First-principles data

formula & space group & functional & mean interband ε2 from 800 to 2500 nm \\
\hline
Sc3Ru2Ga & P4/mmm & r2SCAN meta-GGA & 21 \\
CS$_3$Te$_4$Y$_8$ & #166 & r2SCAN meta-GGA & 17 \\
AgAsPd$_5$ & #123 & r2SCAN meta-GGA & 52 \\
DyNiGe3 & Cmmm & r2SCAN meta-GGA & 25 \\
Pd$_6$VW & #187 & r2SCAN meta-GGA & 45 \\
ORhSbY & #129 & r2SCAN meta-GGA & 8.3 \\
Si$_4$Ti$_3$ & #63 & r2SCAN meta-GGA & 39 \\
ordered Ta$_{0.5}$Nb$_{1.5}$GaC & #156 & r2SCAN meta-GGA & 24 \\
Ir$_2$NiPt & #25 & r2SCAN meta-GGA & 100 \\
La3CoGa3Ge2 & P-62m & r2SCAN meta-GGA & 21 \\
Nb$_2$V$_9$Zr & #166 & r2SCAN meta-GGA & 58 \\
Dy$_2$Rh$_3$Si$_5$ & #15 & r2SCAN meta-GGA & 31 \\
Al$_4$NiSi$_2$Sr & #123 & r2SCAN meta-GGA & 20 \\
AsNbSi & #129 & r2SCAN meta-GGA & 20 \\
Bi$_3$CuTi$_5$ & #193 & r2SCAN meta-GGA & 35 \\
Cu$_2$La$_4$Sn$_5$ & #12 & r2SCAN meta-GGA & 32 \\
AsBa$_2$PSi & #59 & r2SCAN+rVV10 & 13 \\
ordered BaIn$_{0.5}$Al$_{3.5}$ & #115 & r2SCAN meta-GGA & 23 \\
Ru$_5$Sc$_4$Sn & #123 & r2SCAN meta-GGA & 18 \\
AlOScY$_2$ & #123 & r2SCAN meta-GGA & 15 \\
AlLa$_2$MgN & #123 & r2SCAN meta-GGA & 25 \\
BaGe$_6$Ru$_3$ & #63 & r2SCAN meta-GGA & 14 \\
AlGe$_2$Sc$_2$ & #71 & r2SCAN meta-GGA & 19 \\
Au$_{10}$Ga$_2$Sr & #69 & r2SCAN meta-GGA & 58 \\